Simulation summary

HfNb (space group No. 11) by PET-OMat-S (machine-learned potential) → bulk modulus 117 GPa
K3NaN4Cl2 (space group Cm) by GGA-PBEsol → bulk modulus 20 GPa
CuIr₂ (space group No. 164) by HSE → bulk modulus 283 GPa
Sr₂AuBiO₆ (space group No. 12) by GGA-PBEsol → bulk modulus 101 GPa
VIr₂Zn (space group No. 123) by PET-MAD-S 1.6 (machine-learned potential) → bulk modulus 227 GPa
Cs2TeCl4I2 (space group I4/m) by SevenNet-0+D3(BJ) (machine-learned potential) (remark: doubtful: it relaxed to a cell whose proportions differ from the given one's by over 8%) → bulk modulus 11 GPa
Mo₂RuNi (space group No. 123) by MACE-MPA-0 (machine-learned potential) → bulk modulus 268 GPa
AuGaTe2 (space group I-42d) by AM05 → bulk modulus 53 GPa
CoPt₃ (space group No. 12) by MEAM (force field) → bulk modulus 258 GPa
Hg₈SSe₇ (space group No. 156) by Stillinger-Weber (force field) → bulk modulus 54 GPa
Ag₂InGaSSe₃ (space group No. 1) by GGA-PBEsol → bulk modulus 53 GPa
La₂Ni₃Ge (space group No. 166) by GGA-PBEsol → bulk modulus 112 GPa
HgGeSe (space group No. 156) by GGA-PBEsol → bulk modulus 27 GPa
marcasite-type FeSe₂ (space group No. 58), pressure: 4 GPa by GGA-PBEsol → bulk modulus 158 GPa; vs experimental value: FeSe2 (marcasite type (ferroselite), Pnnm): bulk modulus = 121.6 GPa (single crystal, 298 K, second-order Birch-Murnaghan fit to 46 GPa, X-ray diffraction under pressure)
Co₂NiAl₃ (space group No. 12) by HSE → bulk modulus 173 GPa
Ti₂MoAl₅ (space group No. 47) by GGA-PBEsol → bulk modulus 130 GPa
Sc4PtAg3 (space group P4/mmm) by PET-OMat-S (machine-learned potential) → bulk modulus 87 GPa
Mg4S2SeTe (space group R3m) by PET-MAD-S 1.6 (machine-learned potential) → bulk modulus 48 GPa
CuNiSn (space group No. 131) by PET-OMat-S (machine-learned potential) → bulk modulus 110 GPa
Y₂PtAu (space group No. 38) by GGA-PBEsol → bulk modulus 103 GPa
Ni₂Sn₃ (space group No. 194) by PET-OMAD-S (machine-learned potential) → bulk modulus 102 GPa
Hf2Nb2Cu (space group I4/mmm) by GGA-PBEsol → bulk modulus 144 GPa
Pd2PtAl (space group P4/mmm) by PET-OMAD-S (machine-learned potential) → bulk modulus 195 GPa
Na2Li2Zn2SeS3 (space group Cm) by HSE → bulk modulus 40 GPa